Simulation summary

At the mBJ level, monoclinic ditantalum pentoxide (Ta2O5) [C2/m, No. 12] shows a hole mass (harmonic mean over directions) of 1.666 m_e.
According to HSE, orthorhombic ordered In0.375Ga0.625Sb0.625As0.375 [Pmm2, No. 25] has a computed band gap of 0.34 eV.